First-principles data

formula & case & method & ¹⁴N quadrupole coupling constant e²qQ/h [MHz] & local spin population from Voronoi analysis [electrons] \\
\hline
Al1 N1 & Ru dopant on an Al site (Ru_Al), charge +2, spin 1/2, about Cs symmetry, nucleus: N with 1 Ru at 1.86 Å and 3 Al at 1.96 to 2.01 Å, 1.86 Å from the atom with the most spin & r²SCAN on HSE06 geometries & 1.85 & 0.097 \\